DFT results

gas-phase dissociation AsH2(OiPr) → AsH(OiPr) + H | B2GP-PLYP-D3(BJ)//ωB97X-D3(BJ) (remark: not checked against measurements) | bond dissociation energy D_0 2.84 eV
non-crystalline InGaZnO$_{4}$, 14 O atoms (those within 4 Å of the defect) at interstitial H (charge -1; as H on metal; nearest metals Zn at 1.6 Å, In at 2.1 Å, Zn at 2.8 Å, In at 3.0 Å and Ga at 3.3 Å) | DFT (r2SCAN) (remark: not checked against measurements; a learned potential made the glass; usually not the lowest form at this charge; without the cell's charged background, about 0.2 eV higher per unit of positive charge) | average initial-state O 1s BE shift vs. the same atoms in the defect-free cell 0.07 eV
amorphous In-Zn oxide (In:Zn = 1:3), In atom (with a share of the trapped electrons; neighbours O at 2.17, 2.22, 2.26 and 2.49 Å; nearest metal Zn at 3.07 Å; 3.99 Å from the defect) at interstitial H (charge -1; as a hydroxyl; nearest metals Zn at 2.2 Å, In at 2.4 Å, Zn at 2.5 Å, In at 2.6 Å and Zn at 2.6 Å) | DFT (r2SCAN) (remark: not checked against measurements; a learned potential made the glass; it may ionize in a larger cell; metals trap two of the electrons, and in HSE06 such forms are almost never as stable as charge +1; includes a lasting rearrangement of the glass; without the cell's charged background, about 0.2 eV higher per unit of positive charge; with the core hole its sign may differ) | initial-state In 1s core-level binding energy shift relative to the In average in the defect-free film 0.23 eV | initial-state contribution to the In 1s binding energy shift, referenced to the same atom with no defect present 0.15 eV
the gas-phase reaction WCl5(py) → WCl5 + pyridine, py: pyridine | ωB97M-V//PBE0-D3(BJ) (remark: this method missed its lab check; spin-orbit coupling is treated only roughly) | reaction enthalpy for bond cleavage at 298 K 122.6 kJ/mol | Gibbs free energy of reaction at 298 K and 1 bar 71 kJ/mol | Gibbs free energy of reaction at 500 K and 1 bar 36 kJ/mol | Gibbs free energy of reaction at 700 K and 1 bar 1 kJ/mol